binary-encounter-Bethe (BEB) theory on G0W0 levels//ωB97X-D3(BJ) predicts that gaseous NCO (name: the neutral radical of the isocyanato ligand) (remark: not checked against measurements) has a total electron-impact ionization cross section at 15 eV of 0.191 Å², a total electron-impact ionization cross section at 20 eV of 0.908 Å², a total electron-impact ionization cross section at 30 eV of 2.32 Å², a total electron-impact ionization cross section at 50 eV of 3.77 Å², a total electron-impact ionization cross section at 70 eV of 4.28 Å² and a total electron-impact ionization cross section at 100 eV of 4.41 Å².
LAK on r2SCAN geometries predicts that the metal with the most spin at an O vacancy holding one H (charge 0; with one electron trapped on metals) in amorphous In-Ga-Zn-O (In:Ga:Zn = 1:3:6) (remark: not checked against measurements; a learned potential made the glass; the isotropic part lacks core polarization; such forms are almost never the stable ones; most sites may ionize in a larger cell) has an isotropic ⁶⁷Zn hfcc, most positive of 8 sites where it is Zn of 456 MHz and a 1σ dispersion of A_iso(⁶⁷Zn) among 8 sites where that is Zn of 72 MHz.
harmonic transition-state theory on r2SCAN+rVV10//rev-vdW-DF2 gives SiI₃CH₃* → SiI₂CH₃* + I* on the Mo/Si-terminated (110) surface of tetragonal MoSi₂ (remark: the same calculation in rev-vdW-DF2 missed its lab check on barriers; the saddle has no imaginary mode on a rigid slab; the barrier may be too low, as DFT didn't follow the whole path; an earlier saddle may be higher) a base-10 logarithm of the forward reaction rate constant in s⁻¹ at 200 °C of 9.4, a base-10 logarithm of the forward reaction rate constant in s⁻¹ at 300 °C of 10.0, a base-10 logarithm of the forward reaction rate constant in s⁻¹ at 400 °C of 10.4, a log10 of the site-normalized backward rate constant in s⁻¹ at unit coverages, 300 °C of 2.9 and a log10 of the fraction of gas-phase collisions with the surface that lead to reaction at 300 °C of 0.0.
HSE06 at r2SCAN's lattice predicts that carbon on the nitrogen site next to carbon on the nitrogen site in 2H-aluminium nitride (q = +4, point group Cs) has a C–C bond length at the defect of 1.249 Å.
rev-vdW-DF2//r2SCAN+rVV10 gives the reaction O(surface) + H2S(g) → S(surface) + H2O(g) on initially bare tetragonal SrTiO3(001), TiO2-ended, after replacing 5.0 O per nm² by S (1.21 nm² surface cell) (remark: not checked against measurements; a rebuilt layer, which a real surface needn't reach) a mean energy change of the reaction on going from zero to this coverage of 0.01 eV and an average reaction energy from 2.5 per nm² to this coverage of 0.27 eV.
binary-encounter-Bethe (BEB) theory on G0W0 levels//ωB97X-D3(BJ) predicts that gaseous SiF3(dmp) (name: (3-dimethylaminopropyl)trifluorosilane) (remark: this method missed its lab check) has a σ_max (total electron-impact ionization) of 21.5 Å².
r2SCAN+rVV10 predicts that the reaction P-O + HCl → P-Cl + H-O of one molecule with one P-O bond in Si₂₈B₆P₄O₇₅ model of BPSG with three B and two P for every 14 Si (one typical site, d(P–O) = 1.57 Å, ∠P–O–Si = 123°, attacked P coordination 4 O, leaving O coordination 1 P + 1 Si) (remark: this method missed its lab check on reaction energies; the glass is a bond-switching model) has an E(product) − E(empty glass) − E(free molecule) of 0.66 eV.
harmonic transition-state theory on rev-vdW-DF2 predicts that the SiHCl₃* → SiCl₃* + H* step on Si-terminated NiSi₂(111) at a CH₂CHCH₂ precoverage of 5.2 nm⁻² (surface cell area 1.15 nm²) (remark: this method missed its lab check on clean surfaces' barriers; the surface itself rearranges; the layer has a lower arrangement that the search missed; the search may have missed a lower arrangement of the layer; no saddle was found on the path; may be too fast, as any rise to the separated fragments isn't counted) has a base-10 logarithm of the forward reaction rate constant in s⁻¹ at 200 °C of 3.9, a base-10 logarithm of the forward reaction rate constant in s⁻¹ at 300 °C of 5.6 and a base-10 logarithm of the forward reaction rate constant in s⁻¹ at 400 °C of 6.8.
DFT (r2SCAN) predicts that B at an Ti site in a-Ti₃₅Al₁₅N₅₀ (averaged over the different sites) (remark: not checked against measurements; a learned potential made the glass; some hops differ from the host atom's; only 1 site gave a value; sites were chosen for an easy hop of the host's atom) has a Q − Q_self for the vacancy hop, with Ti as the self-diffusing atom (barrier difference less binding) of 1.00 eV.
RPBE//r2SCAN+rVV10 gives the reaction HBr(g) → HBr(surface, split or whole) on initially bare rutile SnO2(110), after adsorbing 4.7 HBr per nm² (1.29 nm² cell) (remark: not checked against measurements; sensitive to the slab's thickness) a mean energy change of the reaction on going from zero to this coverage of -1.16 eV and an average reaction energy from 3.1 per nm² to this coverage of -0.55 eV.
DFT (PBEsol) gives diffusion of the interstitial H in bulk RhAl (remark: the same calculation in r2SCAN missed its lab check) a migration barrier Em of 0.35 eV.
DFT (r2SCAN) predicts that a knocked-on silicon atom in disilicon dinitride oxide (Si₂N₂O) (sinoite, axes c < b < a, struck atom with 3 N and 1 O bonds, 200-atom supercell at 0 K, kick tilted about 3° from [010], 31° from aiming at a bonded neighbour, straight-line impact parameter 0.9 Å relative to the N atom 1.5 Å ahead, single MD run after a 51.4 eV kick) (remark: not checked against measurements) has a stored energy of the relaxed damage of 14.33 eV.
rev-vdW-DF2 gives the band of the Si-O stretch of OH bonded to Si (mixed with the motion of the slab's own bonds; 2 modes per cell) at the reacting site before the step O-HfI3* + H2S → O-HfI2(SH)* + HI (earlier: HfI4 binds at O-H and loses I as HI) on SiO₂(101) (α-cristobalite, 4.9 single silanols/nm²) (cell area 1.6 nm²) (remark: not checked against measurements) an IR intensity per cell with the field normal to the surface of 12 km/mol.
harmonic transition-state theory on rev-vdW-DF2 predicts that the reaction Pt(CH3)3(Cp)* → Pt(CH2)(CH3)2(Cp)* + H* on Si-terminated PtSi(011) (axes b < a < c) precovered with 5.7 I per nm² (1.58 nm² cell) (remark: this method missed its lab check on clean surfaces' barriers; may be too fast, as any rise to the separated fragments isn't counted) has a log10 of the reactive uptake coefficient at 300 °C, excluding site blocking by the layer of -22.7.
rev-vdW-DF2 predicts that the band of the umbrella of CH3 bonded to Si (2 modes per cell) at the reacting site after the step SiMe3* → SiMe2* + Me* (earlier: SiMe3(NMe2) dissociates at its bond to NMe2) on bare Ir(111) (1.0 nm² cell) (remark: such values missed their lab check in r2SCAN+rVV10; the product may have lower forms) has an intensity-weighted mean harmonic frequency of 1213 cm-1.
optB86b-vdW on r2SCAN geometries predicts that Ir migration by the vacancy mechanism in TiSi [Pnma] (on Ti's site, paired with a vacancy of Ti, axes b < c < a) (remark: not checked against measurements) has a solute–vacancy binding energy (positive = attractive) of 0.54 eV.